Calculated properties

1. amorphous TiO2 with 4.1 OH per nm², reaction C5H13O3Si* + H* → C5H14O3Si at a full inhibitor layer of trimethoxy(propyl)silane (bound by Si(nPr)(OMe)3 + H* → SiC5H13O2* + CH4O; 2.0 per nm²), 1.46 nm² cell: r2SCAN+rVV10 (remark: one patch of a glass that a learned potential made) dTS(H–O) of the bond formed in the reaction 1.15 Å, dTS(O–H) of the bond cleaved in the reaction 1.30 Å, lower bound on the imaginary frequency of the transition state 566 cm⁻¹
2. amorphous In-Ga-Zn oxide (In:Ga:Zn = 3:1:2), O atom (bonded to 3 In and 1 Zn; 3.02 Å from the defect) at an O vacancy holding two H (charge 0; as two H on metals; the missing O was bonded to 2 In and 1 Ga; nearest metals In at 1.8 Å, Ga at 2.1 Å, In at 2.4 Å, Ga at 3.1 Å and Zn at 3.4 Å): DFT (r2SCAN) (remark: such values missed their lab check; a learned potential made the glass; includes a lasting rearrangement of the glass) ¹⁷O quadrupole coupling C_Q (eQV_zz/h) -2.56 MHz, EFG tensor asymmetry 0.34
3. reaction MgBr2(g) + e⁻ → MgBr(g) + Br⁻(g): r2SCAN-D4//ωB97X-D3(BJ) (remark: not checked against measurements) 0 K thermochemical limit for the reaction 0.75 eV
4. first transition state in the aqueous oxidation of the Si-Si bond of SiF-Si under the dimer of a nine-atom cage cut from Si(100) and capped with H (a cluster model of silicon) by H2O2, 3 further explicit waters, etchant at 1 mol/L, multistep oxidation; at this point: Si-O forms and H transfer: ωB97M-V/SMD//B3LYP-D4 Si–Si(leaving group) Wiberg bond index 0.93, partial charge on the central Si from IAO population analysis 0.75 e, IAO charge on the leaving Si 0.17 e, Wiberg bond order (WBO) of the forming silicon–oxygen bond 0.39
5. (-111)-oriented monoclinic HfO2 after surface hydroxylation (2.3 × 10¹⁴ terminal and 2.3 × 10¹⁴ bridging OH groups/cm²), N atom (bonded to 2 N, and to Hf of the surface) of intact adsorbed benzotriazole, areal coverage of 0.76 per square nanometer: r2SCAN ΔSCF on r2SCAN+rVV10 geometries (remark: not checked against measurements) core-level N 1s binding-energy shift (relative to N bonded to 2 N in gaseous benzotriazole) -0.11 eV, initial-state part of the N 1s shift (relative to N bonded to 2 N in gaseous benzotriazole) 1.21 eV, final-state (screening) part of the N 1s shift (relative to N bonded to 2 N in gaseous benzotriazole) -1.32 eV
6. 4H-SiC, defect pair of silicon on the carbon site and interstitial hydrogen, 4H polytype, charge 0, spin 1/2, on the hexagonal site of C, about Cs symmetry, nucleus: C with 4 Si at 1.87 to 1.89 Å, 3.61 Å from the atom with the most spin: hybrid DFT (HSE06) (remark: this charge is never the stable one) ¹³C Fermi contact term a 40.6 MHz, ¹³C anisotropic hyperfine parameter b (A∥ = a + 2b) 4.07 MHz, local spin population from Voronoi analysis 0.044 electrons, s contribution to the site's PAW-sphere spin magnetisation 0.006 electrons, integrated p spin density inside the atomic PAW sphere 0.022 electrons
7. single gas-phase pair of neutral H and Hf atoms, lowest-energy electronic solution found, vs. two non-interacting atoms: scalar-relativistic CCSD(T) (remark: not checked against measurements) potential energy of interaction with the atoms 0.07 Å apart 7911.8 eV, potential energy of interaction with the atoms 0.1 Å apart 4513.0 eV, potential energy of interaction with the atoms 0.125 Å apart 3097.7 eV, potential energy of interaction with the atoms 0.15 Å apart 2228.4 eV, potential energy of interaction with the atoms 0.2 Å apart 1245.7 eV, potential energy of interaction with the atoms 0.25 Å apart 752.4 eV
8. Ga/Y co-substituted wurtzite AlN with cation-site fractions of 12.5% Ga and 12.5% Y, zero stress, one Al36Ga6Y6N48 special quasirandom structure (SQS), single-domain: DFT (LDA) (remark: the same calculation in r2SCAN+rVV10 missed its lab check) 33 component of the piezoelectric strain tensor d 9.5 pm/V, 31 component of the piezoelectric strain tensor d -4.1 pm/V, 15 component of the piezoelectric strain tensor d -4.7 pm/V, effective d33,f of a film clamped by its substrate, along c 6.05 pm/V
9. La in place of Zr paired with a vacancy of O at the 180° domain wall on (100) in polar orthorhombic (Pca21) ZrO2, with the tetragonal pattern reversed and the polar layers in register, charge +1, defect at (0, 0, 0) and (0.25, -0.25, -0.25) of the non-polar parent's cell, 3-fold O site, one defect per 51 Å² of wall: r2SCAN on r2SCAN+rVV10 geometries (remark: not checked against measurements; the wall slides freely from some places; the wall is held partway through a step, so it depends on the defects' spacing; uncorrected for its images' field, which can attract the wall) defect–domain-wall binding energy (positive = attractive) 0.867 eV
10. reaction GeH(NH2)2(g) + e⁻ → Ge(NH2)2⁺(g) + H(g) + 2e⁻: r2SCAN-D4//ωB97X-D3(BJ) (remark: not checked against measurements) 0 K thermochemical limit for the reaction 9.80 eV
11. gas-phase dissociative ionization e⁻ + HfCl(NMe2) → HfCl + NMe2⁺ + 2 e⁻: r2SCAN-D4//ωB97X-D3(BJ) (remark: not checked against measurements; the spin-orbit correction may lower a closed shell slightly too much; a ground state's spin is unsure; the ion is taken intact, though it has a lower isomer) 0 K thermochemical limit for the reaction 12.68 eV
12. beta-Si3N4 [P63/m], interstitial Pt, net spin 0 μB at charge +2 and 1 μB at charge +1: hybrid DFT (HSE06) (remark: the spin is unsure) charge-state transition level (2+/+) referenced to the VBM 0.93 eV, charge-state transition level (2+/+) under the CBM 4.84 eV
13. gaseous C5F12, name: perfluoropentane: ωB97M-V//ωB97X-D3(BJ) C 2p contribution to the orbital occupied by the extra electron in the strongly stretched anion 51 %, F 2p contribution to the orbital occupied by the extra electron in the strongly stretched anion 38 %, share of the extra electron's orbital in the much stretched anion that lies outside the free atoms' occupied shells 5 %, root-mean-square radius of the extra electron's orbital in the much stretched anion 1.6 Å
14. reaction Sc(Me-amd)3* → Sc(Me-amd)2* + Me-amd* on Al/Sc-terminated Al3Sc(111), Me-amd: N,N'-dimethylacetamidinate: harmonic transition-state theory on optB88-vdW//rev-vdW-DF2 (remark: the same calculation in rev-vdW-DF2 missed its lab check on barriers) log₁₀ of the forward rate constant kf (s⁻¹) at 200 °C 10.3, log₁₀ of the forward rate constant kf (s⁻¹) at 300 °C 10.6, log₁₀ of the forward rate constant kf (s⁻¹) at 400 °C 10.8, log10 of the backward rate constant in site⁻¹ s⁻¹ at 300 °C and unit coverages 7.3, log10 of the reaction probability per incident gas molecule at 300 °C 0.0
15. amorphous InGaZnO4 with 6.9 OH per nm², Mg atom (bonded to 6 C, and to 2 O of the surface) of intact adsorbed MgCp2, coverage 0.86 per nm²: r2SCAN+rVV10 (remark: one small patch, and a learned potential made the glass; the surface is metastable, as it has a lower form; partly dissociated, with a bond stretched by over 18%; a bond of the surface opens) length of the shortest magnesium–carbon bond 2.34 Å, max. Mg-C bond distance 2.56 Å, min. Mg-O bond length (to surface) 2.00 Å, longest Mg–O bond length to the surface 2.04 Å, z − z(top heavy atom of the adsorbate-free surface) 0.2 Å
16. Si [No. 227], ordered substitutional alloy with Ge occupying 1/8 of the Si sites, Si7Ge (P-43m), uncharged cell, pure shear stress on (111) along [11-2], other stresses zero: DFT (r2SCAN) d(Si–Ge) of the most stretched bond at shear strain γ = 17.5% 2.417 Å, d(Si–Ge) of the most stretched bond at shear strain γ = 21% 2.426 Å, d(Si–Ge) of the most stretched bond at shear strain γ = 24.5% 2.438 Å, d(Si–Ge) of the most stretched bond at shear strain γ = 28% 2.447 Å, d(Si–Ge) of the most stretched bond at shear strain γ = 31.5% 2.458 Å, d(Si–Ge) of the most stretched bond at shear strain γ = 35% 2.469 Å
17. Mo(110), with half a layer of O in threefold hollows (2×1), reaction H2S → SH* + H* (dissociative adsorption), 1.12 nm² cell: transition-state theory on rev-vdW-DF2//r2SCAN+rVV10 (remark: r2SCAN+rVV10 missed its lab check on barriers) log10(k/s⁻¹) from the adsorbed state at 100 °C 10.9, log10(k/s⁻¹) from the adsorbed state at 200 °C 11.2, log10(k/s⁻¹) from the adsorbed state at 300 °C 11.4, log10(k/s⁻¹) from the adsorbed state at 400 °C 11.6
18. amorphous In-Ga oxide (In:Ga = 1:1), O atom (bonded to 2 In and 1 Ga at 1.81 to 2.13 Å), defect-free, quenched sample 2: LAK on r2SCAN geometries (remark: such values missed their lab check; a learned potential made the glass) ¹⁷O quadrupole coupling C_Q (eQV_zz/h) 4.67 MHz
19. NiAl(110) with 4.3 F per nm² on its terrace, etch step *NiF + *F → NiF2(g) (the Ni is an adatom, and takes F from the terrace), 0.92 nm² cell: r2SCAN+rVV10 (remark: not checked against measurements) ΔE to the adsorbed final state, prior to desorption -0.10 eV, reaction energy to the most stable adsorbed product state found -0.34 eV
20. an isolated pair of neutral C and Al atoms, lowest electronic state found, relative to the separate atoms: scalar-relativistic CCSD(T) (remark: not checked against measurements) potential energy of interaction with the atoms 0.3 Å apart 868.1 eV, potential energy of interaction with the atoms 0.35 Å apart 609.4 eV, potential energy of interaction with the atoms 0.4 Å apart 434.8 eV, potential energy of interaction with the atoms 0.45 Å apart 315.3 eV, potential energy of interaction with the atoms 0.5 Å apart 232.6 eV, potential energy of interaction with the atoms 0.6 Å apart 133.4 eV
21. single gas-phase pair of neutral Cl and Au atoms, interaction energy as a fraction of the bare internuclear repulsion, lowest state identified: scalar-relativistic r2SCAN (remark: not checked against measurements) Coulomb screening factor for atoms 0.7 Å apart 0.0225, Coulomb screening factor for atoms 0.8 Å apart 0.0154, Coulomb screening factor for atoms 0.9 Å apart 0.0105, Coulomb screening factor for atoms 1 Å apart 0.00715, Coulomb screening factor for atoms 1.1 Å apart 0.00491, Coulomb screening factor for atoms 1.2 Å apart 0.00336
22. SiF(OSiH3)⁻(g) → SiF(g) + SiH3O⁻(g): ωB97M-V//ωB97X-D3(BJ) (remark: not checked against measurements) E_diss at 0 K 2.70 eV
23. the gas-phase dissociation GeF(NH2) → GeF + NH2: CCSD(T)//ωB97X-D3(BJ) (remark: not checked against measurements) bond dissociation energy D_0 3.90 eV
24. gaseous Co(CO)2, name: dicarbonylcobalt: B2GP-PLYP-D3(BJ)//ωB97X-D3(BJ) (remark: not checked against measurements; the double hybrid and the other functionals disagree; spin-contaminated) EA_v -0.65 eV
25. surface reaction CH3CHC(O)CHCHC* + O* ⟶ CH2CHC(O)CHCHC* + OH* on the Rh(211) slab: optB88-vdW//rev-vdW-DF2 (remark: the same calculation in rev-vdW-DF2 missed its lab check) activation energy relative to the separately adsorbed reactants 1.26 eV
26. gas-phase protolysis Cu(acac)2 + N2H4 → Cu(NH2NH)(acac) + Hacac, Hacac: acetylacetone (enol), acac: acetylacetonate: PW6B95-D3(BJ)//ωB97X-D3(BJ) (remark: the same calculation in ωB97M-V missed its lab check on transition metals' reaction enthalpies) enthalpy change of the reaction at 298 K 71.3 kJ mol⁻¹
27. SiO2 (amorphous, F coverage 4.1 nm⁻²), etch step (*O)SiF3 + CH3F(g) → *OCH3 + SiF4(g) (CH3F breaking the last Si-O back bond; once the site has reacted with 1 HF), reaction site: Si, initial bonds to F: 1.56, 1.57 and 1.57 Å, to O: 1.61 Å, bond broken: 1.61 Å, cell area: 1.45 nm²: r2SCAN+rVV10 (remark: one patch of a glass that a learned potential made; one site of one small amorphous model; the surface is metastable, as it has a lower form) outward dipole moment of the cell at the TS relative to the unreacted surface 0.17 e Å, change in outward dipole moment per cell after the reaction step and removal of any gaseous product, relative to the surface before the step 0.14 e Å
28. H3O⁺-assisted cleavage of the Si–O bond by H3PO4 in water for the Si(OSiH3)2F-OSiH3 cluster model of SiO2, with 3 extra water molecules treated explicitly, 1 mol L⁻¹ preassembled etchant, via an associative pathway: ωB97M-V/C-PCM//B3LYP-D4 (remark: this method missed its lab check; in ωB97M-V/SMD it lies below a neighboring minimum, so is no barrier from that side) Gibbs free energy of the second transition state (H transfer) relative to the separated reactants at 25 °C 57.5 kJ mol⁻¹
29. bare Ru(0001) versus amorphous HfO2 with 6.7 OH per nm², initial uptake of (1,3-cyclohexadiene)(p-cymene)ruthenium with no inhibitor, precursor at 10 Pa: transition-state theory on rev-vdW-DF2//r2SCAN+rVV10 (no better than guessing on published processes) (remark: this method missed its lab check on sticking probabilities; first steps on ideal surfaces, not a film's selectivity; one patch of a glass that a learned potential made; the limits are for a further step that takes 1 s or no time; this approach missed its lab check on selectivity; uptake on HfO2 may be too low; uptake on Ru(0001) may be too high) lower limit of the common logarithm of the Ru(0001)-to-HfO2 uptake-rate ratio at 150 °C 5.8, lower limit of the common logarithm of the Ru(0001)-to-HfO2 uptake-rate ratio at 250 °C 6.0, lower limit of the common logarithm of the Ru(0001)-to-HfO2 uptake-rate ratio at 350 °C 6.1, upper limit of log10 of the uptake rate on Ru(0001) over that on HfO2 at 150 °C 12.7, upper limit of log10 of the uptake rate on Ru(0001) over that on HfO2 at 250 °C 14.2, upper limit of log10 of the uptake rate on Ru(0001) over that on HfO2 at 350 °C 15.1
30. substitutional nitrogen impurity (N_O) in amorphous In-Ga-Zn-O of composition In:Ga:Zn = 3:1:1, O site with Zn–O = 2.07 Å and In–O = 2.12, 2.16, 2.22 Å before defect formation: hybrid DFT (HSE06) (remark: a learned potential made the glass; not checked against measurements, and a related check on crystals missed; a single hole may be bound too weakly; one site in one model) charge-state transition level (+/0) under the CBM 0.50 eV, charge-state transition level (0/-) under the CBM 1.15 eV, charge-state transition level (+/0) referenced to the VBM 1.82 eV, charge-state transition level (0/-) referenced to the VBM 1.18 eV
31. 180° wall with an (100) wall plane in the polar o-phase (Pca2_1) of Hf0.5Zr0.5O2, with the tetragonal pattern kept and the polar layers in register, cations ordered in planes that alternate along c, at -3% biaxial strain across the polar axis: r2SCAN+rVV10 (remark: not checked against measurements) computed bandgap (of a single domain, on the supercell's k-mesh) 4.5 eV, computed bandgap (with the walls, on the supercell's k-mesh) 4.2 eV, VBM energy measured from the VBM of a single domain 0.16 eV, CBO relative to a single domain -0.17 eV
32. arsenopyrite-type RhP2 [P21/c]: rev-vdW-DF2 (remark: not checked against measurements) E_f (from solid Rh and black phosphorus) -0.7 eV/atom